We ran optB88-vdW//rev-vdW-DF2 on CH$_{3}$C(CH$_{2}$)(CH$_{3}$)NH$_{2}$* dissociation to CH$_{3}$C(CH)(CH$_{3}$)NH$_{2}$* + H* at the (0001) surface of ruthenium (remark: the same calculation in rev-vdW-DF2 missed its lab check) and found that its intrinsic activation energy of the surface step, from the adsorbed reactant is 0.38 eV.